MACE-MPA-0 (machine-learned potential) gives ordered RuSi$_{0.75}$Ge$_{0.25}$ (No. 146) (+1.2% [1$\bar{1}$00] uniaxial strain) an average volume per atom of 13.6 Å^3/atom. HSE06+D3 gives CIN (No. 59) (under an applied pressure of 1.5 GPa) an average volume per atom of 23.9 Å^3/atom.